DFT results

The etch step CF4(g) → CF3 (on 1 O) + F (on 1 Zr) (CF4 breaking its C-F bond) on bare (-111) surface of monoclinic ZrO2 (cell area 1.33 nm²) was studied in transition-state theory on RPBE//r2SCAN+rVV10 (remark: not checked against measurements), where its log10 of the rate of crossing the barrier in s⁻¹ (from the gas at 1 Torr, per free site, 25 °C) equals -37.4, its log10 of the rate of crossing the barrier in s⁻¹ (from the gas at 1 Torr, per free site, 250 °C) equals -20.4 and its log10 of the rate of crossing the barrier in s⁻¹ (from the gas at 1 Torr, per free site, 600 °C) equals -11.1.

The etch step (*GeF)(*Si)2SiF + HF(g) → (*GeF)(*Si)SiF2 + *SiH (HF breaking the Si-Si back bond) on (100)-oriented Si0.5Ge0.5 with a 2×1 surface whose dimer atoms each carry one F (Si site, nearest neighbors before the step: F 1.60 Å, Si 2.35 Å, Si 2.36 Å, Ge 2.47 Å, bond broken: 2.36 Å, cell area: 1.22 nm²) was studied in transition-state theory on RPBE//r2SCAN+rVV10 (remark: r2SCAN+rVV10 missed its lab check on barriers; one random arrangement of the alloy), where its log10 of the rate of crossing the barrier in s⁻¹ (from the gas at 1 Torr, per free site, 25 °C) equals -21.2, its log10 of the rate of crossing the barrier in s⁻¹ (from the gas at 1 Torr, per free site, 250 °C) equals -10.8 and its log10 of the rate of crossing the barrier in s⁻¹ (from the gas at 1 Torr, per free site, 600 °C) equals -5.2.

Within transition-state theory on RPBE//r2SCAN+rVV10, the reaction AsH3(g) → AsH2* + H* (dissociative adsorption; AsH2 goes to the Ge adatom and H to the Ge rest atom) at an adatom and the nearest rest atom (bare Ge and bare Ge) on unpassivated Ge(111)-2×2 surface with germanium adatoms (surface supercell of 1.66 nm²) (remark: r2SCAN+rVV10 missed its lab check on barriers) is found to have a log10 of the rate of crossing the barrier in s⁻¹ (from the gas at 1 Torr, per free site, 300 °C) of -2.5, a log10 of the rate of crossing the barrier in s⁻¹ (from the gas at 1 Torr, per free site, 400 °C) of -1.7 and a log10 of the rate of crossing the barrier in s⁻¹ (from the gas at 1 Torr, per free site, 500 °C) of -1.1.

The etch step HF(g) → F (on 1 W) + H (on 1 O) (HF splitting its H-F bond, starting over W and O) on W(110), with half a layer of O in threefold hollows (2×1) (1.13 nm² cell) was studied in transition-state theory on rev-vdW-DF2//r2SCAN+rVV10 (remark: not checked against measurements), where its log10 of the rate of crossing the barrier in s⁻¹ (from the gas at 1 Torr, per free site, 600 °C) equals 4.5.

The reaction H2(g) + CH3* → H* + CH4(g) (exchange with a surface group; the molecule's H atom bonds to the surface group's C atom, and the rest of the molecule stays on the surface) at a surface In atom on otherwise H-covered InN(0001) (H on three top atoms in four, a neighbouring In bears H, 1.30 nm² cell) was studied in transition-state theory on r2SCAN+rVV10 (remark: not checked against measurements), where its log10 of the rate of crossing the barrier in s⁻¹ (from the gas at 1 Torr, per free site, 400 °C) equals -2.4, its log10 of the rate of crossing the barrier in s⁻¹ (from the gas at 1 Torr, per free site, 550 °C) equals -1.4 and its log10 of the rate of crossing the barrier in s⁻¹ (from the gas at 1 Torr, per free site, 700 °C) equals -0.8.

The etch step HCl(g) → Cl (on 1 Ti) + H (on 1 O) (HCl splitting its H-Cl bond, starting over Ti and O) on fluorinated anatase TiO2(001), with 4.7 terminal F per nm² (cell area 1.28 nm²) was studied in transition-state theory on RPBE//r2SCAN+rVV10 (remark: not checked against measurements), where its log10 of the rate of crossing the barrier in s⁻¹ (from the gas at 1 Torr, per free site, 25 °C) equals -7.5, its log10 of the rate of crossing the barrier in s⁻¹ (from the gas at 1 Torr, per free site, 250 °C) equals -3.0 and its log10 of the rate of crossing the barrier in s⁻¹ (from the gas at 1 Torr, per free site, 600 °C) equals -0.4.

Within transition-state theory on RPBE//r2SCAN+rVV10, the reaction AsH3(g) → AsH2* + H* (dissociative adsorption) at the two atoms of one dimer (bare Si and bare Si) on clean Si(001)-(2×1) with one top-layer C neighbour that is not bonded to the reaction site, at the nearest like site (surface supercell of 2.36 nm²) (remark: r2SCAN+rVV10 missed its lab check on barriers) is found to have a log10 of the rate of crossing the barrier in s⁻¹ (from the gas at 1 Torr, per free site, 400 °C) of 1.2, a log10 of the rate of crossing the barrier in s⁻¹ (from the gas at 1 Torr, per free site, 600 °C) of 1.6, a log10 of the rate of crossing the barrier in s⁻¹ (from the gas at 1 Torr, per free site, 800 °C) of 1.8, a log10 of the rate of crossing the barrier in s⁻¹ (from the gas at 1 Torr, per free site, 1000 °C) of 2.0, a log10 of the rate constant of crossing the barrier in s⁻¹ (from the adsorbed state, 400 °C) of 9.1 and a log10 of the rate constant of crossing the barrier in s⁻¹ (from the adsorbed state, 600 °C) of 10.0.

The reaction O-HfCl3* + iPrOH → O-HfCl2(OiPr)* + HCl (co-reactant's ligand exchange; following O-H* + HfCl4 → O-HfCl3* + HCl; the grafted Hf is bonded to one O and one OH of the surface) on alpha-cristobalite SiO2 (101) surface, single silanol coverage 4.9 /nm² (surface supercell of 1.63 nm²) was studied in transition-state theory on RPBE//r2SCAN+rVV10 (remark: r2SCAN+rVV10 missed its lab check on barriers; the products lie above the transition state), where its log10 of the rate of crossing the barrier in s⁻¹ (from the gas at 1 Torr, per free site, 200 °C) equals -4.6, its log10 of the rate of crossing the barrier in s⁻¹ (from the gas at 1 Torr, per free site, 300 °C) equals -3.7, its log10 of the rate of crossing the barrier in s⁻¹ (from the gas at 1 Torr, per free site, 400 °C) equals -3.1, its log10 of the rate constant of crossing the barrier in s⁻¹ (from the adsorbed state, 100 °C) equals 4.2, its log10 of the rate constant of crossing the barrier in s⁻¹ (from the adsorbed state, 200 °C) equals 6.1 and its log10 of the rate constant of crossing the barrier in s⁻¹ (from the adsorbed state, 300 °C) equals 7.3.

Within transition-state theory on HSE06-D3(BJ)//r2SCAN+rVV10 with a ωB97M-V cluster correction, the reaction SiH3CH3(g) → SiH2CH3* + H* (dissociative adsorption) at the two atoms of one dimer (bare Si and bare Si) on otherwise bromine-covered silicon (001)-(2×1) surface (surface supercell of 2.36 nm²) (remark: r2SCAN+rVV10 missed its lab check on barriers) is found to have a log10 of the rate of crossing the barrier in s⁻¹ (from the gas at 1 Torr, per free site, 400 °C) of 4.3, a log10 of the rate of crossing the barrier in s⁻¹ (from the gas at 1 Torr, per free site, 600 °C) of 3.7, a log10 of the rate of crossing the barrier in s⁻¹ (from the gas at 1 Torr, per free site, 800 °C) of 3.4, a log10 of the rate of crossing the barrier in s⁻¹ (from the gas at 1 Torr, per free site, 1000 °C) of 3.2, a log10 of the rate constant of crossing the barrier in s⁻¹ (from the adsorbed state, 400 °C) of 9.7 and a log10 of the rate constant of crossing the barrier in s⁻¹ (from the adsorbed state, 600 °C) of 10.4.

Within transition-state theory on r2SCAN+rVV10, the reaction H2(g) → H* + H* (dissociative adsorption; H goes to the N rest atom and H to the Ga adatom) at an adatom and the nearest rest atom (bare Ga and bare N) on clean GaN(000-1)-2×2 with Ga adatoms (1.05 nm² cell) (remark: this method missed its lab check on barriers) is found to have a log10 of the rate of crossing the barrier in s⁻¹ (from the gas at 1 Torr, per free site, 700 °C) of 2.5, a log10 of the rate of crossing the barrier in s⁻¹ (from the gas at 1 Torr, per free site, 900 °C) of 2.7 and a log10 of the rate of crossing the barrier in s⁻¹ (from the gas at 1 Torr, per free site, 1100 °C) of 2.9.

Within transition-state theory on r2SCAN+rVV10, the etch step CHF3(g) → CHF2 (on 1 Cu) + F (on 3 Cu) (CHF3 breaking its C-F bond) on bare Cu(111) surface (cell area 0.88 nm²) (remark: not checked against measurements) is found to have a log10 of the rate of crossing the barrier in s⁻¹ (from the gas at 1 Torr, per free site, 25 °C) of -20.9, a log10 of the rate of crossing the barrier in s⁻¹ (from the gas at 1 Torr, per free site, 250 °C) of -10.3, a log10 of the rate of crossing the barrier in s⁻¹ (from the gas at 1 Torr, per free site, 600 °C) of -4.3, a log10 of the rate constant of crossing the barrier in s⁻¹ (from the adsorbed state, 25 °C) of -14.2 and a log10 of the rate constant of crossing the barrier in s⁻¹ (from the adsorbed state, 250 °C) of -2.4.

Within transition-state theory on HSE06-D3(BJ)//r2SCAN+rVV10, the reaction AsH3(g) → AsH2* + H* (dissociative adsorption; AsH2 goes to the Ga atom and H to the As atom) at two bonded surface atoms (bare Ga and bare As) on clean Al0.5Ga0.5As (110) (surface supercell of 1.36 nm²) (remark: r2SCAN+rVV10 missed its lab check on barriers; one random arrangement of the alloy) is found to have a log10 of the rate of crossing the barrier in s⁻¹ (from the gas at 1 Torr, per free site, 400 °C) of -0.7, a log10 of the rate of crossing the barrier in s⁻¹ (from the gas at 1 Torr, per free site, 550 °C) of 0.0, a log10 of the rate of crossing the barrier in s⁻¹ (from the gas at 1 Torr, per free site, 700 °C) of 0.5, a log10 of the rate constant of crossing the barrier in s⁻¹ (from the adsorbed state, 400 °C) of 3.7, a log10 of the rate constant of crossing the barrier in s⁻¹ (from the adsorbed state, 550 °C) of 5.3 and a log10 of the rate constant of crossing the barrier in s⁻¹ (from the adsorbed state, 700 °C) of 6.4.

Within transition-state theory on r2SCAN+rVV10, the ligand transfer F* + HCl → Cl* + HF, which hands Cl to a top Hf atom (originally bonded to 6 F) on HfF4 surface with (100) orientation (cell area 1.52 nm²) (remark: this method missed its lab check on barriers; the products lie above the transition state) is found to have a log10 of the rate of crossing the barrier in s⁻¹ (from the gas at 1 Torr, per free site, 150 °C) of 3.8, a log10 of the rate of crossing the barrier in s⁻¹ (from the gas at 1 Torr, per free site, 250 °C) of 3.5, a log10 of the rate of crossing the barrier in s⁻¹ (from the gas at 1 Torr, per free site, 350 °C) of 3.3, a log10 of the rate constant of crossing the barrier in s⁻¹ (from the adsorbed state, 150 °C) of 6.3, a log10 of the rate constant of crossing the barrier in s⁻¹ (from the adsorbed state, 250 °C) of 7.6 and a log10 of the rate constant of crossing the barrier in s⁻¹ (from the adsorbed state, 350 °C) of 8.4.